Calculated properties

Formula; Space group; System; Functional; Remark; Result
Al3Mo2; #139; -; MACE-MPA-0 (machine-learned potential); -; bulk modulus B_0 159 GPa
rock-salt SeY; #225; -; AM05; -; "near-Fermi-level density of states (DOS, window half-width ≈ 0.2 eV) 0.511 states/eV per atom; average Fermi velocity 8.229 10⁵ m/s"
Co3NiZr2; #166; -; GGA-PBEsol; -; volume 13.2 Å^3/atom
ZrW4Se10; P-3m1; -; rev-vdW-DF2; -; near-Fermi-level density of states (DOS, window half-width ≈ 0.4 eV) 0.456 states/eV per atom
ordered Cd0.375Hg0.125Zn0.5Se; #160; -; r²SCAN; -; volume 25.8 Å^3/atom
Rb2BaZn2S4; P-1; P-1 order with 50% unlike pairs; r²SCAN; doubtful; hole effective mass (harmonic mean over directions) 0.892 m_e
Ni3Pt5; #166; -; SevenNet-0 (machine-learned potential); -; volume 14.0 Å^3/atom
LiS; F-43m; -; r2SCAN+D3(BJ); -; ΔH_f -0.43 eV/atom